First-principles data

Within r²SCAN, ZnIr3Cr2 (space group P4/mmm) is found to have an absorptive part ε_2 of the interband dielectric function averaged from 800 to 2500 nm of 58. PdNiLaCa (space group Amm2) was studied in r²SCAN, where its absorptive part ε_2 of the interband dielectric function averaged from 800 to 2500 nm equals 29. Within r²SCAN, AuPd5As2 (space group Immm) is found to have an absorptive part ε_2 of the interband dielectric function averaged from 800 to 2500 nm of 47. Within r²SCAN, Nb2IrSi2 (space group C2/m) is found to have an absorptive part ε_2 of the interband dielectric function averaged from 800 to 2500 nm of 37. ScLa4Te5 (space group R-3m) was studied in r2SCAN+rVV10, where its absorptive part ε_2 of the interband dielectric function averaged from 800 to 2500 nm equals 4.9. Cu2Pt9Ta (space group P4/mmm) was studied in r²SCAN, where its absorptive part ε_2 of the interband dielectric function averaged from 800 to 2500 nm equals 54. Within r²SCAN, Cu2TmSi2 (space group I4/mmm) is found to have an absorptive part ε_2 of the interband dielectric function averaged from 800 to 2500 nm of 22. Within r²SCAN, Hf4CAs2N (space group P-3m1) is found to have an absorptive part ε_2 of the interband dielectric function averaged from 800 to 2500 nm of 21. Within r²SCAN, IrY2Sb (space group Amm2) is found to have an absorptive part ε_2 of the interband dielectric function averaged from 800 to 2500 nm of 27. SnRu6Sc5 (space group Cmmm) was studied in r²SCAN, where its absorptive part ε_2 of the interband dielectric function averaged from 800 to 2500 nm equals 26. Within r²SCAN, GaRhRuV (space group P4mm) is found to have an absorptive part ε_2 of the interband dielectric function averaged from 800 to 2500 nm of 28. Within r²SCAN, TaPd6Ag (space group P4/mmm) is found to have an absorptive part ε_2 of the interband dielectric function averaged from 800 to 2500 nm of 20. Rh5Ge7 (space group I4mm) was studied in r²SCAN, where its absorptive part ε_2 of the interband dielectric function averaged from 800 to 2500 nm equals 30. In4Rh2Y3 (space group P-6) was studied in r²SCAN, where its absorptive part ε_2 of the interband dielectric function averaged from 800 to 2500 nm equals 29. Within r2SCAN+rVV10, Sn3AsSe2 (space group I4/mmm) is found to have an absorptive part ε_2 of the interband dielectric function averaged from 800 to 2500 nm of 31. CuRhMn2 (space group Pmm2) was studied in r²SCAN, where its absorptive part ε_2 of the interband dielectric function averaged from 800 to 2500 nm equals 36.